Computed values

With rSCAN, we obtain for O$_{8}$SiSn$_{3}$ [Pmmm] (Pmmm ordered phase, 0% dissimilar pairs) (remark: doubtful: it includes the strain energy of another functional's geometry) a ΔE vs. Immm order of 56.71 meV per atom.